Crystal, Space group, System, Theory, Remark, Result
amorphous In-Ga-Zn-O (In:Ga:Zn = 1:3:2), -, "O atom (neighbours Ga at 1.91 Å (which has 5 O), Zn at 1.94 Å (4 O), Zn at 2.07 Å (4 O), Zn at 2.22 Å (4 O); 3.93 Å from the defect) at an O vacancy (charge 0; the missing O was bonded to 3 In and 1 Ga; nearest metals Ga at 1.7 Å, In at 2.2 Å, In at 2.5 Å, In at 2.6 Å and Zn at 3.1 Å), spectrum broadened by 1 eV, photon energies calibrated using the experimental ZnO peak", LAK with a full core hole on r2SCAN geometries, such values missed their lab check; a learned potential made the glass, "E_onset (O K-edge, σ = 0.25 Mb) 532.28 eV; centre of gravity of the oxygen K-edge X-ray absorption spectrum over 528–548 eV 538.50 eV; energy of the 1st of 2 peaks in the oxygen K-edge X-ray absorption spectrum 534.6 eV; photon energy of O K-edge absorption peak 2 of 2 544.1 eV"
Be2Re, P63/mmc, -, TASK, not checked against measurements, ballistic conductance per unit area across the (0001) plane 0.877 ×10¹⁵ S/m²; ballistic conductance per unit area across the (10-10) plane 0.709 ×10¹⁵ S/m²; ballistic conductance per unit area across the (11-20) plane 0.709 ×10¹⁵ S/m²; ballistic conductance per unit area across the (10-11) plane 0.767 ×10¹⁵ S/m²; orientation-averaged ballistic conductance per unit area 0.787 ×10¹⁵ S/m²
the gas-phase reaction Hf(CH3)2Cp2 + SiH(OSiH3)3 → HfH(CH3)2Cp + Si(OSiH3)3(cyclo[CHCHCHCHCH]), -, second reactant: a molecular model of a hydride; surface modeled: silica, transition-state theory with Eckart tunneling on ωB97M-V//ωB97X-D3(BJ), "not checked against measurements; another of the model's groups binds in the highest saddle, which may lie too low", "log₁₀ reaction probability per collision (100 °C, high-pressure limit) -30.6; log₁₀ reaction probability per collision (200 °C, high-pressure limit) -25.7; log₁₀ reaction probability per collision (300 °C, high-pressure limit) -22.5; log₁₀ reaction probability per collision (400 °C, high-pressure limit) -20.2"
RuAl(110) with 4.0 Cl per nm² on its terrace, -, "etch step *AlCl + *Cl → AlCl2(g) (the Al is an adatom, and takes Cl from the terrace), 1.00 nm² cell", r2SCAN+rVV10, not checked against measurements; r2SCAN+rVV10's magnetism here may be an artefact; the open-shell product is less sure, "max_(i<j) (Ej − Ei) along the reaction path, including desorption 3.98 eV"
"Si0.5Ge0.5(100)-(2×1), with one F on each dimer atom", -, "etch step (*Ge)2(*GeF)SiF + HF(g) → (*Ge)2SiF2 + *GeHF (HF breaking the Si-Ge dimer bond), at a site where one Si atom starts bonded to F at 1.59, Ge at 2.38, Ge at 2.39, Ge at 2.46 Å, 1.22 nm² cell", r2SCAN+rVV10, not checked against measurements; one random arrangement of the alloy, energy of adsorption before the reaction step (negative if bound) -0.47 eV; reaction energy relative to the separated reactants -1.74 eV
polar orthorhombic (Pca21) ZrO2 with Sr on 6.25% of the cation sites and compensating vacancies on 3.12% of the O sites, -, "no applied stress, one SQS realization with cell contents Zr30Sr2O62", r2SCAN meta-GGA, -, "average clamped static dielectric constant 26.6; static relative permittivity εr along the long axis a at constant strain 23.2; static dielectric tensor component ε22 at constant strain 26.7; εcc(0) at fixed strain, c being the polar axis 29.8"
CH3C(CH2)C(CH3)CH2O adsorbed on Ru(10-15), -, -, r2SCAN+rVV10//rev-vdW-DF2, the same calculation in rev-vdW-DF2 missed its lab check, "ΔEf (vs. CH4(g), H2O(g), H2(g)) 3.50 eV"
"AlN (wurtzite), B content 4.17% of cation sites", -, "(0001) film, -2% biaxial strain, one Al46B2N48 SQS", DFT (PBEsol), not checked against measurements, longitudinal acoustic velocity along c (open circuit) 11.38 km/s
In2O3 (amorphous), -, "O atom (bonded to 4 In; 2.70 Å from the defect) at interstitial H (charge -1; as H on metal; nearest metals In at 1.8 Å, In at 2.2 Å, In at 2.8 Å, In at 3.4 Å and In at 3.5 Å)", HSE06 on r2SCAN geometries, such values missed their lab check; a learned potential made the glass; usually not the lowest form at this charge, oxygen-17 quadrupolar coupling C_Q -2.29 MHz
the reaction CH3NCH2* → CH3NCH* + H* on Al/Ir-terminated IrAl(110), -, -, r2SCAN+rVV10//rev-vdW-DF2, the same calculation in rev-vdW-DF2 missed its lab check; the saddle has no imaginary mode on a rigid slab, Ea from the adsorbed reactant 0.41 eV; apparent activation energy relative to the gas-phase reactant -1.45 eV
CH3CH2I on Pt(111), -, -, optB88-vdW//rev-vdW-DF2, the same calculation in rev-vdW-DF2 missed its lab check on binding energies, "harmonic ΔG_ads at 200 °C, 10 Pa 0.03 eV; harmonic ΔG_ads at 300 °C, 10 Pa 0.27 eV; harmonic ΔG_ads at 400 °C, 10 Pa 0.51 eV"
aluminum nitride, P63mc, "ordered alloy with Sc substituting for 1 of 8 Al atoms, B4 parent lattice, cell formula Al7ScN8, cell symmetry P3m1, total charge 0, tensile axis [0001], uniaxial stress conditions", DFT (PBEsol), -, true tensile stress at 1% strain 2.43 GPa; true tensile stress at 2.5% strain 6.35 GPa; true tensile stress at 5% strain 13.2 GPa; true tensile stress at 7.5% strain 20.1 GPa; true tensile stress at 10% strain 26.5 GPa; true tensile stress at 12.5% strain 32.0 GPa
half-monolayer (2×1) phase of O in triply coordinated sites on Mo(110), -, "C atom (in C3H9Si; bonded to 3 H and Si; one of 3 alike) of reacted SiMe3(OEt) (split into C3H9Si (on O) and C2H5O (on Mo)), adsorbed at an areal density of 0.89/nm²", r2SCAN+rVV10, other products may be lower, shortest C–H bond 1.09 Å; maximum bond distance r_max(C–H) 1.10 Å; d(C–Si) 1.86 Å; Δz above the uppermost heavy atom of the adsorbate-free surface 2.3 Å
amorphous In-Ga-Zn-O (In:Ga:Zn = 3:1:2), -, "O atom (bonded to 4 In at 2.12 to 2.36 Å), undefected host, quenched structure no. 3", HSE06 on r2SCAN geometries, such values missed their lab check; a learned potential made the glass, oxygen-17 quadrupolar coupling C_Q 3.12 MHz
aqueous cleavage of the Si-O bond of Si(OSi(OH)3)2F-OSi(OH)3 (a cluster model of SiO2) by OH⁻, -, "plus 3 explicit H2O, etchant conc. 1 M, proceeding associatively", r2SCAN-D4/SMD//B3LYP-D4, this method missed its lab check; the change with temperature is unreliable, log10(k_Eyring/s⁻¹) per bond at 80 °C with 1 mol/L etchant 4.1
amorphous In-Ga-Zn-O (In:Ga:Zn = 3:1:1), -, "O atom (bonded to 3 In and 1 Zn; 2.80 Å from the defect) at interstitial H (charge -1; as H on metal; nearest metals In at 1.8 Å, In at 2.2 Å, Ga at 2.9 Å, In at 3.0 Å and Zn at 3.7 Å)", HSE06 on r2SCAN geometries, "such values missed their lab check; a learned potential made the glass; usually not the lowest form at this charge; includes a lasting rearrangement of the glass; the sign means little, as η is near 1", oxygen-17 quadrupolar coupling C_Q 2.17 MHz
interstitial H near the interface of SiO2 on Si(110), -, "2.2 Å into the Si from interface 1, bonded to 2 Si at charge +1, bonded to 1 Si at charge -1", r2SCAN meta-GGA, one site in one model; a metastable level in HSE06; the same calculation in HSE06 missed its lab check, "trap energy ET − EV for the 0/-1 transition, referenced to the Si valence band 0.49 eV"
the gas-phase reaction CH3CH2OH + Si(O)(OSiH3)3 → CH2CH2OH + Si(OH)(OSiH3)3, -, "second reactant: a molecular model of a non-bridging oxygen, which is an Si-O radical; surface modeled: silica", PW6B95-D3(BJ)//ωB97X-D3(BJ), not checked against measurements, "enthalpy of activation at 298 K (doublet pathway, from separated reactants) -32.1 kJ mol⁻¹"
InGaZnO4 (amorphous), -, "O atom (bonded to 2 In and 1 Ga; 3.82 Å from the defect) at an O vacancy holding two H (charge +2; as one H on metal and a hydroxyl; the missing O was bonded to 3 In; nearest metals In at 2.0 Å, In at 2.1 Å, In at 2.3 Å, Zn at 3.1 Å and In at 3.2 Å)", LAK on r2SCAN geometries, such values missed their lab check; a learned potential made the glass, oxygen-17 quadrupolar coupling C_Q 4.83 MHz
an isolated pair of neutral S and Co atoms, -, "lowest electronic state found, relative to the separate atoms", scalar-relativistic LDA, not checked against measurements, E_int at R = 0.2 Å 8225.8 eV; E_int at R = 0.25 Å 5171.9 eV; E_int at R = 0.3 Å 3377.7 eV; E_int at R = 0.35 Å 2281.2 eV; E_int at R = 0.4 Å 1581.3 eV; E_int at R = 0.45 Å 1127.4 eV
gaseous Mo(PhEt)(CO)2⁺, -, "doublet, cation of: dicarbonyl(ethylbenzene)molybdenum", ωB97X-D3(BJ), -, vibrational zero-point energy 4.818 eV
the gas-phase addition MoO2Br2 + HCl → MoO(OH)Br2Cl, -, -, ωB97M-V//ωB97X-D3(BJ), -, Eckart tunneling coefficient of the highest-lying transition state at 100 °C 1.8; Eckart tunneling coefficient of the highest-lying transition state at 200 °C 1.4; Eckart tunneling coefficient of the highest-lying transition state at 300 °C 1.3; Eckart tunneling coefficient of the highest-lying transition state at 400 °C 1.2
BuNH2 adsorbed on bare RuO2(110), -, "coverage 0.85 per nm², intact", r2SCAN+rVV10, the slab's magnetism is unchecked; the slab's magnetism is probably much exaggerated, "shortest adsorbate–surface N–Ru distance 2.16 Å; shortest adsorbate–surface H–Ru distance 2.00 Å; length of the shortest N-H···O H-bond, measured from the adsorbate H atom to the acceptor 2.13 Å; largest C-N bond length change upon adsorption 0.030 Å; largest C-H bond length change upon adsorption 0.019 Å; largest N-H bond length change upon adsorption 0.012 Å"
[Bi(HO2)2(H2O2)(OH)] in water, -, "distorted seesaw, singlet, ligand bound by 2 O and 1 OH, protonated at O ×3 and coordinated O; ligand, in any protonation state: peroxide", B3LYP-D4/C-PCM with no outer waters, -, Bi–O(ligand) distance 2.192 Å; bond length from Bi to the ligand's OH 2.880 Å; Bi–O(hydroxide) bond distance 2.152 Å